We ran r2SCAN on orthorhombic Rb2Au3Tl (Pmma, no. 51) and found that its plasma energy ħω_p is 1.82 eV, its root-mean-square Fermi velocity is 6.56 ×10⁵ m/s, its product of resistivity and mean free path is 101 ×10⁻¹⁶ Ω m², its ω_p,min is 1.46 eV, its largest principal value of ω_p is 2.34 eV and its ρ_0λ along the best axis is 68.4 ×10⁻¹⁶ Ω m².
When orthorhombic DyMn2 (Cmcm, no. 63) is calculated with r2SCAN, the plasma energy ħω_p is 2.34 eV, the root-mean-square Fermi velocity is 2.26 ×10⁵ m/s, the product of resistivity and mean free path is 21.7 ×10⁻¹⁶ Ω m², the ω_p,min is 1.82 eV, the largest principal value of ω_p is 3.00 eV and the ρ_0λ along the best axis is 13.9 ×10⁻¹⁶ Ω m².
When tetragonal Mg2Pd2AgZn5 (P4/mbm, no. 127) is calculated with r2SCAN, the plasma energy ħω_p is 5.71 eV, the root-mean-square Fermi velocity is 8.26 ×10⁵ m/s, the product of resistivity and mean free path is 13.5 ×10⁻¹⁶ Ω m², the ω_p,min is 5.45 eV, the largest principal value of ω_p is 6.21 eV and the ρ_0λ along the best axis is 11.8 ×10⁻¹⁶ Ω m².
When rhombohedral SrNi4P2 (R-3m, no. 166) is calculated with r2SCAN, the plasma energy ħω_p is 4.34 eV, the root-mean-square Fermi velocity is 4.51 ×10⁵ m/s, the product of resistivity and mean free path is 12.8 ×10⁻¹⁶ Ω m², the ω_p,min is 0.80 eV, the largest principal value of ω_p is 5.29 eV and the ρ_0λ along the best axis is 8.76 ×10⁻¹⁶ Ω m².
When orthorhombic La2Ga3Sn3 (Pmmm, no. 47) is calculated with r2SCAN, the plasma energy ħω_p is 5.40 eV, the root-mean-square Fermi velocity is 7.92 ×10⁵ m/s, the product of resistivity and mean free path is 14.5 ×10⁻¹⁶ Ω m², the ω_p,min is 4.41 eV, the largest principal value of ω_p is 5.99 eV and the ρ_0λ along the best axis is 12.4 ×10⁻¹⁶ Ω m².
When hexagonal LuAuAl (P-62m, no. 189) is calculated with r2SCAN, the plasma energy ħω_p is 4.02 eV, the root-mean-square Fermi velocity is 4.99 ×10⁵ m/s, the product of resistivity and mean free path is 16.5 ×10⁻¹⁶ Ω m², the ω_p,min is 3.43 eV, the largest principal value of ω_p is 4.99 eV and the ρ_0λ along the best axis is 10.8 ×10⁻¹⁶ Ω m².
We ran r2SCAN on hexagonal CaInAl (P-6m2, no. 187) and found that its plasma energy ħω_p is 5.63 eV, its root-mean-square Fermi velocity is 8.52 ×10⁵ m/s, its product of resistivity and mean free path is 13.7 ×10⁻¹⁶ Ω m², its ω_p,min is 4.93 eV, its largest principal value of ω_p is 6.82 eV and its ρ_0λ along the best axis is 9.87 ×10⁻¹⁶ Ω m².
When tetragonal TaNi5Cu2 (I4/mmm, no. 139) is calculated with r2SCAN, the plasma energy ħω_p is 2.99 eV, the root-mean-square Fermi velocity is 2.93 ×10⁵ m/s, the product of resistivity and mean free path is 18.5 ×10⁻¹⁶ Ω m², the ω_p,min is 2.76 eV, the largest principal value of ω_p is 3.42 eV and the ρ_0λ along the best axis is 16.7 ×10⁻¹⁶ Ω m².
We ran r2SCAN+rVV10 on rhombohedral YMo6Te8 (R-3, no. 148) and found that its plasma energy ħω_p is 1.28 eV, its root-mean-square Fermi velocity is 1.57 ×10⁵ m/s, its product of resistivity and mean free path is 52.6 ×10⁻¹⁶ Ω m², its ω_p,min is 1.14 eV, its largest principal value of ω_p is 1.53 eV and its ρ_0λ along the best axis is 36.2 ×10⁻¹⁶ Ω m².
We ran r2SCAN on monoclinic Cu11In9 (P2/m, no. 10) and found that its plasma energy ħω_p is 6.28 eV, its root-mean-square Fermi velocity is 10.6 ×10⁵ m/s, its product of resistivity and mean free path is 13.8 ×10⁻¹⁶ Ω m², its ω_p,min is 5.26 eV, its largest principal value of ω_p is 7.21 eV and its ρ_0λ along the best axis is 10.9 ×10⁻¹⁶ Ω m².
When trigonal Sc3CoRh2 (P-3m1, no. 164) is calculated with r2SCAN, the plasma energy ħω_p is 3.71 eV, the root-mean-square Fermi velocity is 5.62 ×10⁵ m/s, the product of resistivity and mean free path is 20.9 ×10⁻¹⁶ Ω m², the ω_p,min is 3.53 eV, the largest principal value of ω_p is 3.80 eV and the ρ_0λ along the best axis is 20.2 ×10⁻¹⁶ Ω m².
We ran r2SCAN+rVV10 on orthorhombic Ca3Sb4 (Fdd2, no. 43) and found that its plasma energy ħω_p is 1.28 eV, its root-mean-square Fermi velocity is 2.58 ×10⁵ m/s, its product of resistivity and mean free path is 90.1 ×10⁻¹⁶ Ω m², its ω_p,min is 0.39 eV, its largest principal value of ω_p is 1.78 eV and its ρ_0λ along the best axis is 46.0 ×10⁻¹⁶ Ω m².